Calculated properties

rev-vdW-DF2 gives AlH(hfac)* → AlH* + hfac* on the Cu(111) surface (hfac: hexafluoroacetylacetonate) (remark: this method puts whole depositions too far uphill) a ΔE_rxn (species adsorbed separately) of 1.85 eV.
HSE06-D3(BJ)//r2SCAN+rVV10 with a CCSD(T) cluster correction predicts that the etch step (*Si)Si(OH)3 + H2O(g) + H2O(g) → *SiH + H2O(g) + Si(OH)4(g) (H2O breaking the last Si-Si back bond, with a second H2O as the proton's relay; once the site has reacted with 2 H2O) on Si(110), with one H on each top Si atom (1.25 nm² cell) (remark: not checked against measurements; may include the relief of strain in an etched pit) has a reaction energy from separated reactants to separated products of -2.45 eV, a reaction energy from separated reactants to adsorbed products of -3.15 eV and a ΔE for desorbing both volatile reaction products of 0.70 eV.